DFT results

Within SCAN, trigonal ordered Ga0.5Al0.5N [#156] is found to have a calculated widest gap near the Fermi level of 3.356 eV and a calculated gap between filled and empty levels of 3.356 eV.
monoclinic ordered Sn0.5Si1.5GeN4 [#6] was studied in DFT (PBEsol) (remark: doubtful), where its hole mass (harmonic mean over directions) equals 2.010 m_e.